formula  symmetry  case  theory  remark  result
(100)-oriented SrAlSiN3 surface  P2_1  -  DD-RSH-CAM, as a correction to r2SCAN  -  DD-RSH-CAM electron affinity -1.07 eV; ionisation energy of the most stable surface (DD-RSH-CAM) 4.40 eV
Cu(C5H3O2N2)(N3)  C2/c  -  r2SCAN+rVV10  -  calculated E_gap 0.85 eV
(010)-oriented MgBe2Se3 surface  Cc  -  the study of adsorption in HSE06 (starting from r2SCAN+rVV10's structures)  -  O adsorption energy (HSE06) 1.32 eV; S adsorption energy (HSE06) 0.57 eV; ΔΔE_ads(O − S) from HSE06 hybrid DFT 0.75 eV
Sc7Al8WF48  R-3  -  r2SCAN  -  density 3.18 g/cc; ΔE vs. competing phases 25 meV/atom; E_coh 5.61 eV atom⁻¹
Bi2TeBr  R-3m  -  r2SCAN+rVV10  -  formation energy -0.39 eV atom⁻¹
Rb2Pb4O7  P-1  (-221) surface  r2SCAN  -  γ_surf 0.50 J m-2
(001)-oriented Cs3In2Bi2 surface  Immm  -  r2SCAN  on (001), O next to Cs, H to Bi and Cs  DFT-r2SCAN reaction barrier for H2O dissociation from the adsorbed molecular precursor 1.01 eV; kinetic barrier to dissociative adsorption of H2O gas with the r2SCAN meta-GGA 0.44 eV; ETS for H2O dissociation in r2SCAN 0.44 eV
Hf4C3N  R-3m  -  r2SCAN+rVV10  -  density 12.98 g/cc; ΔE vs. competing phases 9 meV/atom; E_coh 8.22 eV atom⁻¹; density of states at the Fermi level 0.14 per eV per atom
MgCdGe2As4  I-4  C(i)  the study of a defect (r2SCAN+rVV10, against HSE06's band edges)  -  energy of formation of the defect with the Fermi energy at the gap centre, in the growth limit that favours it 4.44 eV; formation energy of the interstitial with the Fermi level at midgap, referenced to the pure element 4.44 eV
Sr3Ga2O6  R3  -  HSEsol  -  cell volume per atom 15.9 Å³/atom
Ba5Bi5O13  C2  H(i)  r2SCAN, against HSE06's band edges  -  formation energy of interstitial H⁺ with the Fermi level at the valence band maximum -0.79 eV
chalcopyrite MgSnP2  -  H(i)  r2SCAN, against HSE06's band edges  -  donor CTL below the CB minimum 0.59 eV; deepest defect transition level, from the nearer of the VBM and CBM 0.59 eV; acceptor ionisation energy (EA − EV) 1.51 eV; formation energy of interstitial H⁺ with the Fermi level at the valence band maximum 0.35 eV
Mg5CdS6  C2/m  -  r2SCAN  -  high-frequency dielectric constant ε∞ (r2SCAN) 5.28
ilmenite-type NiMnO3  -  -  r2SCAN  -  cell volume per atom 9.3 Å³/atom
Ca3Ga2O6  I4/mmm  -  HSE06  -  calculated minimum vertical gap between the valence and conduction bands 4.18 eV; calculated E_gap with SO coupling 3.29 eV; density 4.38 g/cc; ΔE vs. competing phases 86 meV/atom
V2C  Pbcn  dilute Pt solute  r2SCAN  -  solution enthalpy ΔH_sol of platinum 0.96 eV; E_sol(Pt) at the solubility limit 2.05 eV; volume change per Pt solute atom 1.7 Å³
BaCuSi  P2_13  -  r2SCAN  -  cell volume per atom 24.1 Å³/atom
Y12Cu5In  Immm  -  r2SCAN  -  cell volume per atom 26.0 Å³/atom
ScInSe2  R-3m  -  HSE06  -  calculated minimum vertical gap between the valence and conduction bands 1.46 eV
Sm3Ni6Sb5  Pmmn  -  r2SCAN  -  density 8.77 g/cc; ΔE vs. competing phases 8 meV/atom; density of states at the Fermi level 0.53 per eV per atom
(21-30)-oriented Y2ReAl3 surface  P6_3/mmc  -  r2SCAN+rVV10  -  γ_surf 1.68 J m-2
orthorhombic LaInO3  Pnma  interstitial He  r2SCAN  -  interstitial helium binding energy -1.53 eV; change in cell volume induced by one extra helium atom 3.1 Å³; He-induced change in net cell magnetic moment (one atom added) 0.00 μB
TlBiO3  Pna2_1  -  G0W0 from r2SCAN  -  calculated electronic energy gap Eg in the G0W0 approximation 2.33 eV
Dy2Co2Ga  Immm  -  r2SCAN  -  shear modulus of elasticity 35 GPa; Young modulus 93 GPa
(0001)-oriented Sb2Se2S surface  R-3m  -  r2SCAN+D4  -  γ_surf 0.13 J m-2
ThMgAu2  Fm-3m  -  r2SCAN  -  cell volume per atom 22.4 Å³/atom
Cu6Zn2Ge  P-1  -  r2SCAN  -  bulk modulus B 139 GPa
Ca7PbTi8O24  I-4m2  -  HSE06  -  formation energy -3.14 eV atom⁻¹
ScGaN2  Pna21  -  a search for surface states (r2SCAN)  may differ on a face or cut of like energy  calculated in-gap extent of unoccupied surface states below the bulk CBM 0.82 eV; calculated extension of filled surface states into the gap from the valence band edge 0.36 eV; calculated total extent of surface states into the band gap 1.17 eV
(331)-oriented BiGaO4 surface  Cmmm  -  r2SCAN  -  workfunction 6.16 eV
half-Heusler LaPtBi  F-43m  (100) surface  r2SCAN+rVV10  -  γ_surf 1.04 J m-2
ZnInGeSb3  Cm  -  r2SCAN+rVV10  -  bulk modulus B 51 GPa